DFT-r2SCAN predicts that Cd2MgTe5Zn2 [R3m] has a mean electron mass of 0.12 electron masses.

DFT (LDA) predicts that Ba3F8Sr [Pm-3m] has a mean electron mass of 0.60 electron masses.

mBJ predicts that BiK6S8Sb [Cm] has a mean electron mass of 2.01 electron masses.

r2SCAN+D3(BJ) gives a nanosheet of O4Sn3Zn [Pmm2] (2 layers thick) a mean electron mass of 0.70 electron masses.

DFT-PBE gives HfIn2O7Si [Cm] a mean electron mass of 0.42 electron masses.

DFT-PBE predicts that S3SeSi2 [C2] has a mean electron mass of 0.54 electron masses.

PBEsol+D3 gives a sheet of Cd2I3Cl [R-3m] (3 layers) a mean electron mass of 0.52 electron masses.

DFT (LDA) predicts that a sheet of ScAgP2S6 [P-31c] (2 layers) has a mean electron mass of 2.31 electron masses.

DFT-PBEsol gives Sc4InGa2AlN8 [Cm] a mean electron mass of 0.41 electron masses.

rev-vdW-DF2 predicts that a nanosheet of MnP2S6Sn [C2] (2 layers thick) (remark: doubtful) has a mean electron mass of 2.54 electron masses.

rSCAN gives Cs3F4K [Pm-3m] a mean electron mass of 0.46 electron masses.

PBE+D3(BJ) gives a nanosheet of Sb4Se3Te3 [Pm] (2 layers thick) a mean electron mass of 0.11 electron masses.

DFT (LDA) gives InN3Sc2 [Immm] a mean electron mass of 0.41 electron masses.

r2SCAN+D3(BJ) predicts that a nanosheet of Sb2Te3 (antimony tritelluride) [R-3m] (1-layer slab) has a mean electron mass of 0.11 electron masses.

WC predicts that Mg3ZnSe4 [P-43m] has a mean electron mass of 0.16 electron masses.

DFT (LDA) predicts that Ga3Al2As4P [Cm] (remark: doubtful) has a mean electron mass of 0.08 electron masses.